Calculated properties

LaCu<sub>2</sub>Zn<sub>2</sub> (space group I4/mmm), neutral vacancy on the zinc sublattice (V<sub>Zn</sub>), 25-atom cell
functional: HSE12
density of states within about 0.4 eV of the Fermi energy: 0.467 states/eV per atom

CaLaCo<sub>4</sub> (space group F-43m)
functional: PBEsol
density of states within about 0.4 eV of the Fermi energy: 1.373 states/eV per atom
spin polarization near the Fermi level: -50.65 %
maximum local spin moment: 0.832 μB

Ni<sub>2</sub>B (space group I4/mcm), nickel-site germanium (Ge<sub>Ni</sub>), 1 in 16
functional: LDA
density of states within about 0.4 eV of the Fermi energy: 0.529 states/eV per atom

HfRuGa5 (space group P4/mmm), neutral Ru-on-Ga antisite (11-fold site), 28-atom cell
functional: HSE06
density of states within about 0.4 eV of the Fermi energy: 0.348 states/eV per atom

RuPd<sub>7</sub> (space group Fm-3m)
functional: HSE06
density of states within about 0.4 eV of the Fermi energy: 1.105 states/eV per atom

TaPd<sub>6</sub>Bi (space group P4/mmm), palladium-site cadmium (Cd<sub>Pd</sub>) (next to 8 Pd and 4 Ta), 1 in 24
functional: PBEsol
density of states within about 0.4 eV of the Fermi energy: 0.640 states/eV per atom

TaRe<sub>3</sub>S<sub>4</sub>Te<sub>4</sub> (space group R3m), sulfur-site antimony (Sb<sub>S</sub>) (next to 3 Re), 1 in 16
functional: HSE06
density of states within about 0.4 eV of the Fermi energy: 0.286 states/eV per atom

Zr<sub>5</sub>Ir<sub>3</sub> (space group P6<sub>3</sub>/mcm), iridium-site gold (Au<sub>Ir</sub>), 16.7% Au
functional: HISS
density of states within about 0.4 eV of the Fermi energy: 0.628 states/eV per atom